First-principles data

r2SCAN meta-GGA gives tetragonal Ca2CuAu4Al3 (space group P-4m2) a width of the hyperbolic frequency range of 0.00 eV and an average interband ε₂ between 800 and 2500 nm of 41.

r2SCAN meta-GGA predicts that orthorhombic ScAu (space group Cmcm) has a width of the hyperbolic frequency range of 0.00 eV and an average interband ε₂ between 800 and 2500 nm of 42.